Simulation summary

| crystal | system | theory | remark | segregation energy from its most stable site in bulk Cu (negative if bound) (most stable site) [eV] |
|---|---|---|---|---|
| Ni in fcc Cu (at the Σ3 (112)[1-10] STGB) | solute coverage 1.6 atoms/nm² | RPBE | the same calculation in r2SCAN missed its lab check; the solute's site lies off the boundary plane | -0.02 |